## LaIrAs2 (space group R-3m), (11-20) surface, 10.2 Å film
GAM results
WF: 3.53 eV

## iridium gallium germanide IrGaGe2 (space group Cmcm, No. 63), (110) surface plane, d_slab = 10.7 Å
r²SCAN results
WF: 4.51 eV

## Rb (space group I4/mmm), (001) surface, 16.0 Å film
MS1 results
WF: 2.04 eV
observed: Rb (Im-3m): work function 2.261 eV (polycrystal, photoelectric effect)

## platinum arsenide PtAs (space group P6_3/mmc, No. 194), (10-10) surface plane, d_slab = 10.1 Å
r²SCAN+D3(BJ) results
WF: 4.94 eV